| compound | space group | functional | result |
|---|---|---|---|
| Nowotny–Juza LiZnP | - | the RPA on a second structure type (on r2SCAN's orbitals) | relative energy of the ZrBeSi-type phase in the random-phase approximation 132 meV/atom; magnitude of the RPA energy difference from the ZrBeSi-type phase 132 meV/atom |
| cubic MgCuP | F-43m | the RPA on a second structure type (on r2SCAN's orbitals) | relative energy of the ZrBeSi-type phase in the random-phase approximation -53 meV/atom |
| half-Heusler YPtSb | - | the RPA on a second structure type (on r2SCAN's orbitals) | relative energy of the ZrBeSi-type phase in the random-phase approximation 147 meV/atom; magnitude of the RPA energy difference from the ZrBeSi-type phase 147 meV/atom |
| half-Heusler ZrRhSb | - | the RPA on a second structure type (on r2SCAN's orbitals) | relative energy of the ZrBeSi-type phase in the random-phase approximation 295 meV/atom; magnitude of the RPA energy difference from the ZrBeSi-type phase 295 meV/atom |
| half-Heusler ScNiBi | - | the RPA on a second structure type (on r2SCAN's orbitals) | relative energy of the ZrBeSi-type phase in the random-phase approximation 271 meV/atom; magnitude of the RPA energy difference from the ZrBeSi-type phase 271 meV/atom |
| cubic ZrCuIn | F-43m | the RPA on a second structure type (on r2SCAN's orbitals) | relative energy of the ZrBeSi-type phase in the random-phase approximation -11 meV/atom |
| cubic LiZnSb | F-43m | the RPA on a second structure type (on r2SCAN's orbitals) | relative energy of the ZrBeSi-type phase in the random-phase approximation 104 meV/atom; magnitude of the RPA energy difference from the ZrBeSi-type phase 104 meV/atom |